According to HSE06-D3(BJ)//r²SCAN+rVV10, the reaction O-H* + HfCl4 → O-HfCl3* + HCl at a full inhibitor layer of 1,3-diisopropylimidazol-2-ylidene (bound by IiPr + H* → C9H17N2*; 0.7 per nm²) on amorphous SiO2 with 4.1 OH per 100 Å² of surface (1.45 nm² periodic slab model) (remark: not checked against measurements; one patch of a glass that a learned potential made; the slab has a lower form) has a transition-state energy (relative to the separated reactants) of -1.30 eV, an activation barrier (from the adsorbed state) of 1.22 eV, a shift of the transition-state energy by the inhibitor (inhibited less uninhibited surface, each at its best site) of -0.57 eV, a reaction energy (from the separated reactants to the adsorbed products) of -2.31 eV and a reaction energy (from the separated reactants to the separated products) of -1.91 eV.

At the rev-vdW-DF2//r²SCAN+rVV10 level, the reaction [C5H5N]* + Ru(dmbd)(CO)3 → [C5H5N]Ru(dmbd)(CO)2* + CO (Ru(dmbd)(CO)3 = tricarbonyl(2,3-dimethylbutadiene)ruthenium) at a full inhibitor layer of pyridine (bound by pyridine → pyridine*; 2.5 per nm²) on bare ruthenium(0001) (1.57 nm² periodic slab model) (remark: not checked against measurements; from a constrained structure, not a true saddle) shows a transition-state energy (relative to the separated reactants) of 1.06 eV and an activation barrier (from the adsorbed state) of 1.67 eV.

According to ωB97M-V//r²SCAN+rVV10, the reaction N-H* + HfI4 → N-HfI3* + HI on OH- and NH-terminated β-Si3N4(0001) (6.0 OH/nm², 6.0 NH/nm²) (1.50 nm² periodic slab model) (remark: r2SCAN+rVV10 missed its lab check on barriers; other bonds change too; the saddle may be that of another motion; the slab has a lower form) has a transition-state energy (relative to the separated reactants) of 0.76 eV.

According to optB88-vdW//r²SCAN+rVV10, the reaction MoO2Cl2 → MoO2Cl* + Cl* at a full inhibitor layer of aniline (bound by aniline → C6H6N* + ½ H2; 2.0 per nm²), less one molecule per cell, on bare tungsten(110) (1.48 nm² periodic slab model) (remark: not checked against measurements; an unconfirmed saddle) has a transition-state energy (relative to the separated reactants) of -4.87 eV.

At the r²SCAN+rVV10 level, the reaction RuCp2 → C10H9Ru* + H* (by C-H scission, with the H going to the surface's N; RuCp2 = bis(cyclopentadienyl)ruthenium) at a full inhibitor layer of pyridine (bound by pyridine → C5H4N* + ½ H2; 4.5 per nm²) on clean TiN(100) (1.78 nm² periodic slab model) (remark: not checked against measurements; from a constrained structure, not a true saddle) shows a transition-state energy (relative to the separated reactants) of 3.40 eV, an activation barrier (from the adsorbed state) of 4.02 eV and a shift of the transition-state energy by the inhibitor (inhibited less uninhibited surface, each at its best site) of 3.16 eV.

At the optB88-vdW//r²SCAN+rVV10 level, the reaction Ru(EtCp)2 → Ru(EtCp)* + EtCp* (Ru(EtCp)2 = bis(ethylcyclopentadienyl)ruthenium) at a full inhibitor layer of butanethiol (bound by BuSH → C4H9S* + ½ H2; 5.9 per nm²) on bare Mo(110) (1.54 nm² cell) (remark: not checked against measurements; from a constrained structure, not a true saddle; the inhibitors move aside, over an unknown barrier) shows a transition-state energy (relative to the separated reactants) of 8.04 eV, an activation barrier (from the adsorbed state) of 8.70 eV and a shift of the transition-state energy by the inhibitor (inhibited less uninhibited surface, each at its best site) of 10.22 eV.

At the r²SCAN+rVV10 level, the reaction [C6H6N]* + Mo(C6H6)2 → [C6H6N]Mo(C6H6)* + C6H6 at a full inhibitor layer of aniline (bound by aniline + OH* → C6H6N* + H2O; 4.5 per nm²) on amorphous Al2O3 with 7.2 OH per 100 Å² of surface (1.11 nm² periodic slab model) (remark: not checked against measurements; a higher saddle may lie on the way; a structure isn't fully relaxed; from a constrained structure, not a true saddle; one patch of a glass that a learned potential made; the slab has a lower form) shows a transition-state energy (relative to the separated reactants) of 4.86 eV.

At the HSE06-D3(BJ)//r²SCAN+rVV10 level, the reaction [C2H3O2]* + HfCp(NMe2)3 → NMe2* + [C2H3O2]Hf(C5H5)(NMe2)2* (HfCp(NMe2)3 = (cyclopentadienyl)tris(dimethylamido)hafnium) at a full inhibitor layer of acetic acid (bound by AcOH + OH* → C2H3O2* + H2O; 6.7 per nm²), less one molecule per cell, on amorphous HfO2 with 6.7 OH per nm² (1.19 nm² cell) (remark: not checked against measurements; one patch of a glass that a learned potential made) shows a transition-state energy (relative to the separated reactants) of 1.84 eV, an activation barrier (from the adsorbed state) of 2.66 eV and a reaction energy (from the separated reactants to the adsorbed products) of 1.19 eV.

According to PBE0-D3(BJ) on r²SCAN+rVV10 geometries, the reaction Si-Si + NH3 → Si-NH2 + H-Si of one molecule with one Si-Si bond in hydrogenated amorphous silicon carbide (a-SiC:H, 42 at.% H, Si40C44H60 cell) (at one 2.39 Å bond picked for a low product, with the attacked Si bonded to 1 H, 2 C and 1 Si, and the leaving Si to 2 C and 2 Si at angles of 95°, 115° and 130° to the bond) (remark: barely checked against measurements; the glass is a bond-switching model; other bonds change too; probably about 0.2 eV too low, to judge by coupled cluster on molecules) has a transition-state energy (relative to the free gas and the empty glass) of 3.25 eV and an activation barrier (from the molecule's lowest state beside the bond) of 3.38 eV.